Calculated properties

With HSE06, we obtain for orthorhombic TiUCsTe5 (space group Pmma) (remark: doubtful: it includes the strain energy of another functional's geometry) a formation energy of -1.0 eV per atom.
Calculations on tetragonal Mo3WTa2N4(110) surface (space group P4mm) (film thickness 8.5 Å) with HSEsol yield a work function of 3.7 eV.
Calculations on the (10-10) surface of AgCrTe2 (space group R-3m) (5.7 Å film) with r2SCAN+rVV10 yield a work function of 5.1 eV.
Calculations on sulfur-site arsenic (site 3 of 3) in orthorhombic Pb6S5Se (space group Pmmm) (1 in every 10 substituted) with r2SCAN yield a computed widest gap near the Fermi level of 0.413 eV and a computed gap between filled and empty levels of 0.000 eV.
With r2SCAN, we obtain for neutral antisite silicon on the gold sublattice in hexagonal AuSrSi (space group P6_3/mmc) (simulation box of 24 atoms) a mean outward shift of the defect site's first shell of neighbours of -0.072 Å and a largest shift of a host atom of 0.072 Å.
With HSE06, we obtain for neutral oxygen at an interstitial site in tetragonal AlMo14W (space group P4/mmm) (simulation box of 32 atoms) a density of states within about 0.4 eV of the Fermi level of 0.423 states/eV per atom.
With optB88-vdW, we obtain for an atomically thin sheet of monoclinic Pt2ZrSe4Te2 (space group Cm) (N = 2 layers) (remark: doubtful) a work function of 4.9 eV.
Calculations on tetragonal Ni3Sc2Y (space group P4/mmm) with PBEsol yield a bulk modulus of 109 GPa.
Calculations on monoclinic ZnBa2NSb (space group P2_1/m) with PBEsol yield a formation energy of -0.8 eV per atom.
With BEEF-vdW, we obtain for tetragonal Sn5GaMg4(110) surface (space group P4/mmm) (film thickness 9.4 Å) (remark: doubtful) a density of states within about 0.2 eV of the Fermi level of 0.340 states/eV per atom.
Calculations on cubic CdO (space group Fm-3m) with SOGGA yield a reflectance at 589 nm of 23.14 %, a refractive index at 589 nm of 2.720, an extinction coefficient at 589 nm of 0.563, a refractive index at 193 nm of 2.236 and an extinction coefficient at 193 nm of 1.528. As measured, CdO (Fm-3m) has a refractive index of 2.49 (at 670.8 nm, 298 K).
Calculations on monoclinic Ga5In3P2As6 (space group Cm) with PBEsol yield a computed gap between filled and empty levels of 0.000 eV.
With r2SCAN, we obtain for hexagonal GaSrSi (space group P-6m2) a density of states within about 0.2 eV of the Fermi level of 0.336 states/eV per atom and a mean Fermi velocity of 6.508 10⁵ m/s.
Calculations on orthorhombic SnCs2Br3ClI2 (space group Fmm2) with M06-SX (remark: doubtful: it includes the strain energy of another functional's geometry) yield an energy of mixing from Cs2SnBr4I2 and Cs2SnCl4I2 in the I4/mmm structure of 2.776 meV/atom.
Calculations on palladium-site silver (site 2 of 3) in tetragonal Pd4ScLa2Sb3 (space group P-4m2) (x_Ag = 25%) with SCAN yield a density of states within about 0.4 eV of the Fermi level of 0.426 states/eV per atom.
With BEEF-vdW, we obtain for Ge substituting for Al (9-fold site) in La3NiAl5 (space group P31m) (1 in 15) a density of states within about 0.4 eV of the Fermi level of 0.678 states/eV per atom.